Simulation summary

Within r2SCAN, SrAlSn [P3m1] is found to have a shear modulus of elasticity of 30 GPa and a Young modulus of 73 GPa.
CsCl-type MgRh [Pm-3m] was studied in r2SCAN, where its shear modulus of elasticity equals 66 GPa and its Young modulus equals 170 GPa.
hafnium silicon telluride [P4/nmm] was studied in r2SCAN+rVV10, where its shear modulus of elasticity equals 43 GPa and its Young modulus equals 103 GPa.
Within r2SCAN+rVV10, ScHf$_3$Zr$_2$CuTe$_2$ [P3$_1$21] is found to have a shear modulus of elasticity of 67 GPa and a Young modulus of 170 GPa.
Within r2SCAN+U, Rh4NbV3O16 [P1] is found to have a shear modulus of elasticity of 77 GPa and a Young modulus of 205 GPa.
DyYbMg$_4$Cd$_2$ [P$\bar{4}$m2] was studied in r2SCAN, where its shear modulus of elasticity equals 29 GPa and its Young modulus equals 72 GPa.
Within r2SCAN, Nb$_3$ZnN [Cmcm] is found to have a shear modulus of elasticity of 99 GPa and a Young modulus of 257 GPa.
Bi$_2$SbAs [R3m] was studied in r2SCAN+rVV10, where its shear modulus of elasticity equals 23 GPa and its Young modulus equals 57 GPa.
RbCu$_2$PSe$_4$ [P3$_1$21] was studied in r2SCAN, where its shear modulus of elasticity equals 26 GPa and its Young modulus equals 64 GPa.
Pd$_5$Cu$_2$In$_2$ [Cmcm] was studied in r2SCAN, where its shear modulus of elasticity equals 51.5 GPa and its Young modulus equals 139 GPa.
Within r2SCAN, Nb$_3$C [Pmmn] is found to have a shear modulus of elasticity of 91 GPa and a Young modulus of 238 GPa.
Within r2SCAN+rVV10, Bi$_4$MnS$_7$ [P$\bar{3}$m1] is found to have a shear modulus of elasticity of 21 GPa and a Young modulus of 54 GPa.
lead metavanadate [C2/m] was studied in r2SCAN+U, where its shear modulus of elasticity equals 21 GPa and its Young modulus equals 51 GPa.
Within r2SCAN+rVV10, Tl$_2$InGaTe$_4$ [P4/nbm] is found to have a shear modulus of elasticity of 16 GPa and a Young modulus of 40 GPa.
Measurements on HfNiSn (F-43m) find a shear modulus of 65.9 GPa (half-Heusler, isotropic polycrystal, printed as c44, RUS) and a Young's modulus of 161.1 GPa (half-Heusler, polycrystal, hot-pressed, RUS). Within r2SCAN, half-Heusler hafnium nickel tin is found to have a shear modulus of elasticity of 86 GPa and a Young modulus of 215 GPa.
Sc$_2$B$_2$N [R$\bar{3}$m] was studied in r2SCAN, where its shear modulus of elasticity equals 182 GPa and its Young modulus equals 418 GPa.
Within r2SCAN+rVV10, SrMg2As2 [P-3m1] is found to have a shear modulus of elasticity of 41 GPa and a Young modulus of 97 GPa.
LiGaSi$_5$As$_6$ [P31m] was studied in r2SCAN, where its shear modulus of elasticity equals 20 GPa and its Young modulus equals 49 GPa.
Y$_4$Si$_3$H$_4$Br$_4$F$_{10}$ [P$\bar{1}$] was studied in r2SCAN, where its shear modulus of elasticity equals 9 GPa and its Young modulus equals 23 GPa.
Within r2SCAN, Ta$_3$Nb$_3$V$_2$Ir$_8$Ge$_8$ [P$\bar{4}$] is found to have a shear modulus of elasticity of 82 GPa and a Young modulus of 218 GPa.
MnNi2 [I41/amd] was studied in r2SCAN, where its shear modulus of elasticity equals 85 GPa and its Young modulus equals 220 GPa.
TiBeC [P6$_3$/mmc] was studied in r2SCAN, where its shear modulus of elasticity equals 223 GPa and its Young modulus equals 505 GPa.
Li$_6$NiV$_2$O$_6$F$_3$ [P$\bar{3}$1m] was studied in r2SCAN+U, where its shear modulus of elasticity equals 70 GPa and its Young modulus equals 174 GPa.
Within r2SCAN+rVV10, Zr2Nb4In [I4/mmm] is found to have a shear modulus of elasticity of 21 GPa and a Young modulus of 60 GPa.
Within r2SCAN, Sr$_8$Zr$_3$TiGe$_4$O$_{24}$ [Pm$\bar{3}$m] is found to have a shear modulus of elasticity of 113 GPa and a Young modulus of 282 GPa.
Sc2PbN [P6_3/mmc] was studied in PBEsol, where its shear modulus of elasticity equals 73 GPa and its Young modulus equals 179 GPa.
Within r2SCAN, Sn$_5$TeS$_4$ [Cmc2$_1$] is found to have a shear modulus of elasticity of 14 GPa and a Young modulus of 34 GPa.
Within r2SCAN, ScC$_6$As [P6$_3$mc] is found to have a shear modulus of elasticity of 8 GPa and a Young modulus of 22 GPa.
Within r2SCAN, Sc$_5$Ta$_2$B$_{13}$ [Cmcm] is found to have a shear modulus of elasticity of 218 GPa and a Young modulus of 494 GPa.
LiZnCr(PO$_4$)$_2$ [P3] was studied in r2SCAN+U, where its shear modulus of elasticity equals 45 GPa and its Young modulus equals 120 GPa.
Within PBEsol, YTh$_2$H$_6$ [P$\bar{3}$m1] is found to have a shear modulus of elasticity of 27 GPa and a Young modulus of 73 GPa.
Within r2SCAN, Co2Ni2Pt [I4/mmm] is found to have a shear modulus of elasticity of 103 GPa and a Young modulus of 269 GPa.